Calculated properties

ZnSiN2 (11-20) [R-3m], 8.5 Å thin film
functional: rev-vdW-DF2
remark: doubtful: it includes the strain energy of another functional's geometry
γ_surf: 1.9 J m⁻²

CoIrSi2 (0 0 1) [P2_1], 9.3 Å thin film
functional: DFT (PBE)
γ_surf: 1.5 J m⁻²

Ru (0001), 12.7 Å thin film
functional: LDA (VWN)
remark: doubtful: it includes the strain energy of another functional's geometry
γ_surf: 3.2 J m⁻²

NbTaCN (0 1 0) [Cm], 9.0 Å thin film
functional: DFT (PBE)
γ_surf: 2.7 J m⁻²

ordered SnS0.5Se0.5 (11-20) [R-3m], 6.2 Å thin film
functional: optB88-vdW
remark: doubtful: it includes the strain energy of another functional's geometry
γ_surf: 0.6 J m⁻²

C40 TaSi2 [P6422], (0001) surface, 6.6 Å film
functional: PET-MAD-S 1.6 (machine-learned potential)
γ_surf: 2.3 J m⁻²

alumotantite (TaAlO4), (0 1 0) slab, 16.9 Å thin film
functional: DFT (PBEsol)
γ_surf: 1.4 J m⁻²

Cu (0 0 1), 7.1 Å thin film
functional: MEAM (force field)
γ_surf: 1.4 J m⁻²
expt.: Cu (Fm-3m): mean surface energy 1.67 J/m² (solid-vapour, used for boundary data at 1065 C)

zinc-blende GaAs [F-43m], (110) surface, 18.3 Å film
functional: PBE+D3(BJ)
remark: doubtful: it includes the strain energy of another functional's geometry
γ_surf: 0.8 J m⁻²
expt.: surface energy 0.86 J/m² (zinc-blende, (110) face)

zinc-blende GaSb [F-43m], (110) surface, 8.6 Å film
functional: PET-OMat-S (machine-learned potential)
γ_surf: 0.4 J m⁻²

HfSiO4 [I41/amd], (110) surface, 4.7 Å film
functional: r2SCAN meta-GGA
γ_surf: 1.5 J m⁻²

GaCoHf (10-10) [P-62m], 6.0 Å thin film
functional: DFT (PBEsol)
γ_surf: 2.5 J m⁻²

Sn2AsI (11-20) [R-3m], 8.5 Å thin film
functional: DFT-LDA
γ_surf: 0.4 J m⁻²

InGa2P3 [Cmc21], (110) surface, 7.8 Å film
functional: DFT (PBE)
γ_surf: 0.6 J m⁻²

NbTaN (11-20) [P3m1], 7.7 Å thin film
functional: DFT (PBEsol)
γ_surf: 3.0 J m⁻²

InAgHf4 (1 0 0) [C2/m], 5.8 Å thin film
functional: PET-OMAD-S (machine-learned potential)
γ_surf: 2.5 J m⁻²

AgO4I (1 1 0) [I-42m], 14.7 Å thin film
functional: SevenNet-l3i5 (machine-learned potential)
γ_surf: 0.0 J m⁻²

cubic CsI (1 1 0), 6.6 Å thin film
functional: revPBE+D3
remark: doubtful: it includes the strain energy of another functional's geometry
γ_surf: 0.2 J m⁻²

monoclinic Ga2O3 (1 0 0), 12.1 Å thin film
functional: DFT-LDA
remark: doubtful: it includes the strain energy of another functional's geometry
γ_surf: 0.8 J m⁻²

PbGe (1 1 0) [F-43m], 9.1 Å thin film
functional: PET-OMAD-S (machine-learned potential)
γ_surf: 0.6 J m⁻²

Rb2Pd3Se4 [Fddd], (010) surface, 8.3 Å film
functional: PET-OMAD-S+D3(BJ) (machine-learned potential)
γ_surf: 1.1 J m⁻²

SnCdTe3 (11-20) [R3m], 4.4 Å thin film
functional: DFT (PBE)
γ_surf: 0.0 J m⁻²

RuMo (1 1 0) [Pm-3m], 8.8 Å thin film
functional: PET-OMat-S (machine-learned potential)
remark: doubtful: the cells may differ in a second way, such as a distortion that only some of them made, so their differences needn't come from the stated change
γ_surf: 1.6 J m⁻²

zircon VGdO4 (1 1 0), 5.1 Å thin film
functional: LAK
remark: doubtful: it includes the strain energy of another functional's geometry
γ_surf: 0.9 J m⁻²

ordered MgS0.5Se0.5 (11-20) [R3m], 14.2 Å thin film
functional: PET-OMAD-S (machine-learned potential)
γ_surf: 0.5 J m⁻²

BiY2O2 (1 0 1) [I4/mmm], 11.1 Å thin film
functional: r2SCAN meta-GGA
γ_surf: 1.0 J m⁻²

WMo [Cmmm], (100) surface, 9.4 Å film
functional: revPBE
remark: doubtful: it includes the strain energy of another functional's geometry
γ_surf: 3.5 J m⁻²

ScZnAlO4 [R3m], (11-20) surface, 4.8 Å film
functional: DFT (PBEsol)
γ_surf: 1.4 J m⁻²

B31 NiSi (1 0 0), 5.2 Å thin film
functional: revPBE
remark: doubtful: it includes the strain energy of another functional's geometry
γ_surf: 2.0 J m⁻²

wurtzite AlSb (10-10), 7.6 Å thin film
functional: DFT (PBE)
γ_surf: 0.5 J m⁻²

NiAl [R-3m], (11-20) surface, 4.1 Å film
functional: DFT-LDA
γ_surf: 2.2 J m⁻²

NbZrCN (11-20) [R3m], 8.0 Å thin film
functional: DFT (PBEsol)
γ_surf: 3.1 J m⁻²